polar α-In₂Se₃-type monolayer Ga₂Se₃ covered with a monolayer of SnS₂, 1×1 on 1×1 cells, the polar layer strained to fit, as the polar layer's dipole switches from away from SnS2 to toward it by HSE06-D3(BJ) on r²SCAN+rVV10 geometries (remark: not checked against measurements; rough, as the gap is nearly or fully closed) → change in energy 1.03 meV/Å²